Calculated properties

Crystal; Space group; System; Functional; Adsorption energy of the undissociated H2 molecule with the r²SCAN meta-GGA [eV]
TiGeO4; Cmmm, orthorhombic; (100) slab; DFT (r2SCAN); -0.10
Hf2TlS4; P21/m, monoclinic; (101) slab; DFT (r2SCAN); -0.10
Mo3Te4; R-3, rhombohedral; (10-11) slab; DFT (r2SCAN); -0.45
ScY7O12; R-3, rhombohedral; (21-31) slab; DFT (r2SCAN); -0.20
W6TeBr3Cl7; R32, rhombohedral; (01-12) slab; DFT (r2SCAN); -0.47
Sc2GeSe; R-3m; (10-14) surface; DFT (r2SCAN); -0.18
TiCaN2; Pmmn, orthorhombic; (001) slab; DFT (r2SCAN); -0.09
W3Ta3Cs2Te4S8; Pmm2, orthorhombic; (100) slab; DFT (r2SCAN); -0.06
BiOS; I4/mmm; (107) surface; DFT (r2SCAN); -0.06
Ni5Cu6Ga; P63; (0001) surface; DFT (r2SCAN); -0.21
LaN2; C2/c, monoclinic; (111) slab; DFT (r2SCAN); -0.13
WP2; Cmc21; (010) surface; DFT (r2SCAN); -0.31
TaNb4S4; I4/m; (110) surface; DFT (r2SCAN); -0.34